{"compound": "LaIr3Zn2", "space_group": "No. 191", "system": "B_{i}^{0} center, 36-site supercell", "method": "PBEsol", "DOS within ~0.4 eV of EF [states/eV per atom]": 0.716}
{"compound": "Ga4P3Sb", "space_group": "No. 38", "system": "As_{Sb} center, 1 out of 4", "method": "r2SCAN", "substitution energy [eV]": -0.98}
{"compound": "MnNi6Zn", "space_group": "No. 123", "method": "PBEsol", "DOS within ~0.4 eV of EF [states/eV per atom]": 1.191, "electron spin polarization in an energy window around EF [%]": -3.20, "largest atomic spin magnetic moment [μB]": 2.932}
{"compound": "HfTaSn2S8", "space_group": "No. 12", "method": "OFR2", "DOS within ~0.4 eV of EF [states/eV per atom]": 0.232}